Simulation summary

| compound | symmetry | case | method | result |
|---|---|---|---|---|
| K2NaCrH6 | Fm-3m | - | TASK | largest local spin magnetic moment μ_spin 3.287 μB |
| MgNb2Ir3(110) | P4/mmm | 8.3 Å thick | r²SCAN | electron work function 4.5 eV |